Calculated properties

According to r²SCAN-D4//ωB97X-D3(BJ), the process LaH(g) + e⁻ → La⁺(g) + H(g) + 2e⁻ (remark: not checked against measurements; an atom's spin-orbit lowering may be too small) has a thermochemical onset at 0 K of 8.16 eV.